We ran DD-r²SCAN on a calcium atom occupying an aluminum lattice site complexed with the nitrogen vacancy in aluminium nitride (N↑ − N↓ equivalent to 1 μB at q = +1 and 0 μB at q = 0) (remark: such values missed their lab check) and found that its emission FWHM at 0 K for electron capture in charge state +1 is 0.50 eV and its emission bandwidth at 0 K for hole capture by a center of charge 0 is 0.52 eV. We ran r2SCAN meta-GGA on a molybdenum atom occupying a titanium lattice site in rutile titanium(IV) oxide [P42/mnm] (N↑ − N↓ equivalent to 1 μB at q = +1 and 2 μB at q = 0) (remark: depends on the cell's size; the host also self-traps holes; such values missed their lab check) and found that its emission bandwidth at 0 K for hole capture by a center of charge 0 is 0.43 eV. We ran HSE06 hybrid DFT on a silicon atom occupying an aluminum lattice site complexed with hydrogen in an interstitial position in α-aluminum(III) oxide [R-3c] (N↑ − N↓ equivalent to 1 μB at q = -1 and 0 μB at q = -2, higher-lying local minimum at q = -1) (remark: it has rearranged away from the named sites; such values missed their lab check) and found that its emission bandwidth at 0 K for hole capture by a center of charge -2 is 0.87 eV. When gold at a substitutional site in carbon [Fd-3m] (N↑ − N↓ equivalent to 2 μB at q = +1 and 3 μB at q = 0) is calculated with HSE06 hybrid DFT (remark: the spin is unsure; such values missed their lab check), the emission FWHM at 0 K for electron capture in charge state +1 is 0.17 eV and the emission bandwidth at 0 K for hole capture by a center of charge 0 is 0.18 eV. We ran HISS on the tin vacancy in rutile tin(IV) oxide (N↑ − N↓ equivalent to 2 μB at q = -2 and 1 μB at q = -3) (remark: one charge is never the lowest (negative U); such values missed their lab check) and found that its emission bandwidth at 0 K for hole capture by a center of charge -3 is 0.55 eV. We ran r2SCAN meta-GGA on Au on Zr's site in monoclinic ZrO2 [P21/c] (net spin 1 μB at charge -2 and 0 μB at charge -3, in a metastable form at charge -2) (remark: it has rearranged away from the named sites; one vibration describes it poorly; the host also self-traps holes; such values missed their lab check) and found that its emission bandwidth at 0 K for hole capture by a center of charge -3 is 0.37 eV. We ran HSE06 hybrid DFT on a nitrogen atom occupying a carbon lattice site complexed with an oxygen atom occupying a carbon lattice site in 4H-carborundum (C h site and C k site, spin polarization 1 μB at q=0, 0 μB at q=-1, metastable atomic arrangement at q=-1) (remark: one charge is never the lowest (negative U); such values missed their lab check) and found that its emission bandwidth at 0 K for hole capture by a center of charge -1 is 0.46 eV. We ran HSE06 hybrid DFT on an arsenic atom occupying a nitrogen lattice site complexed with the nitrogen vacancy in gallium mononitride (N↑ − N↓ equivalent to 1 μB at q = 0 and 0 μB at q = -1) (remark: such values missed their lab check) and found that its emission bandwidth at 0 K for hole capture by a center of charge -1 is 0.39 eV. When a carbon atom occupying an oxygen lattice site complexed with a tin atom occupying a hafnium lattice site in monoclinic hafnium(IV) oxide (at the O site with 4 Hf neighbors (average distance 2.20 Å), spin moment 1 μB in the -1 charge state and 0 μB in the -2 charge state) is calculated with HISS (remark: one charge is never the lowest (negative U); the host also self-traps holes; such values missed their lab check), the emission bandwidth at 0 K for hole capture by a center of charge -2 is 0.51 eV. When a carbon atom occupying an oxygen lattice site in hexagonal lanthanum sesquioxide [P-3m1] (N↑ − N↓ equivalent to 1 μB at q = +1 and 2 μB at q = 0, higher-lying local minimum at q = +1) is calculated with DD-r²SCAN (remark: one charge is never the lowest (negative U); a lower electronic state was found; such values missed their lab check), the emission FWHM at 0 K for electron capture in charge state +1 is 0.43 eV. We ran HSE06 hybrid DFT on a fluorine atom occupying an oxygen lattice site complexed with the indium vacancy in c-diindium trioxide (at the In site with 6 O neighbors (average distance 2.19 Å), spin moment 1 μB in the -1 charge state and 0 μB in the -2 charge state) (remark: one charge is never the lowest (negative U); the host also self-traps holes; such values missed their lab check) and found that its emission bandwidth at 0 K for hole capture by a center of charge -2 is 0.37 eV. We ran HSE06 hybrid DFT on a silicon atom occupying a boron lattice site in cubic boron nitride (N↑ − N↓ equivalent to 0 μB at q = +1 and 1 μB at q = 0) (remark: one charge is never the lowest (negative U); depends on the cell's size; such values missed their lab check) and found that its emission bandwidth at 0 K for hole capture by a center of charge 0 is 0.47 eV.